crystal  symmetry  case  theory  remark  ⁹¹Zr dipolar hyperfine term T (A∥ = a_iso + 2T) [MHz]
monoclinic ZrO2  -  N substituting for O paired with Si substituting for Zr (N_O–Si_Zr), charge +2, spin 1/2, on the O site with 3 Zr at a mean 2.09 Å, about C1 symmetry, nucleus: Zr with 7 O at 2.04 to 2.33 Å, 4.4 Å from the atom with the most spin  HSE06  the isotropic part lacks core polarization  -0.69
ordered Hf0.5Zr0.5O2  Pc, monoclinic  W substituting for Hf paired with a vacancy on the Hf sublattice (W_Hf–V_Hf), polar orthorhombic phase, Hf and Zr in alternate (001) planes, charge -1, spin 1/2, about C1 symmetry, nucleus: Zr with 7 O at 2.03 to 2.30 Å, 4.17 Å from the atom with the most spin  PBEsol on HSE06 geometries  this charge is never the stable one; the isotropic part lacks core polarization  -4.08